## Zn7Be7Se10S4 [P3]
HSE06 results
theoretical min. direct gap: 3.81 eV